Calculated properties

## hexagonal HfMnC (space group P-62m, No. 189), -2.4% biaxial strain in (0001), no Poisson relaxation
LDA results
N(E) within ~0.2 eV of EF: 0.592 states/eV per atom

## orthorhombic GeSiC (space group Ima2, No. 46)
LDA results
N(E) within ~0.2 eV of EF: 0.384 states/eV per atom

## tetragonal BaAl4 (space group I4/mmm, No. 139), +1.5% biaxial strain in (001), no Poisson relaxation
SCAN results
N(E) within ~0.2 eV of EF: 0.268 states/eV per atom
energy relative to the unstrained structure: 3.559 meV atom⁻¹
mean in-plane normal stress in the tension-positive convention: 1.689 GPa

## monoclinic Ag2PdSn (space group P2_1/m, No. 11)
WC results
N(E) within ~0.2 eV of EF: 0.370 states/eV per atom

## tetragonal LaOs2Hg2C (space group P4/mmm, No. 123), same cell size and shape as LaOs2Zn2C
r2SCAN results
N(E) within ~0.2 eV of EF: 0.461 states/eV per atom

## monoclinic Ca2RuNbO6 (space group C2/m, No. 12)
PBEsol results
N(E) within ~0.2 eV of EF: 0.386 states/eV per atom
spin polarization ratio near the Fermi energy: -91.72 %
maximum local spin moment: 0.759 μ_B

## rhombohedral Ag6Sn (space group R-3m, No. 166)
LAK results
N(E) within ~0.2 eV of EF: 0.251 states/eV per atom

## tetragonal Mn3B2 (space group P4/mbm, No. 127), under 6 GPa pressure
PBEsol results
N(E) within ~0.2 eV of EF: 0.820 states/eV per atom
spin polarization ratio near the Fermi energy: 30.06 %
maximum local spin moment: 1.312 μ_B

## hexagonal Al2SnN (space group P6_3/mmc, No. 194)
HSE06 results
N(E) within ~0.2 eV of EF: 0.282 states/eV per atom

## LaCuAuGe2 (space group I-4m2)
PBEsol+D3(BJ) results
N(E) within ~0.2 eV of EF: 0.253 states/eV per atom

## tetragonal Ag2CuIn2 (space group I4mm, No. 107)
vdW-DF3-opt1 results
N(E) within ~0.2 eV of EF: 0.292 states/eV per atom

## rhombohedral TiRuO3 (space group R-3m, No. 166)
PBEsol+U results
N(E) within ~0.2 eV of EF: 0.548 states/eV per atom
maximum local spin moment: 0.000 μ_B